Simulation summary

When VOs (space group Pm-3m) is calculated with LDA, the formation enthalpy is -0.2 eV/atom.